compound	theory	barrier height from the adsorbed reactant to the transition state [eV]
the reaction CHCHCCHCHCHCC* → CHCCHCHCHCC* + CH* on Rh(100)	RPBE//rev-vdW-DF2	1.23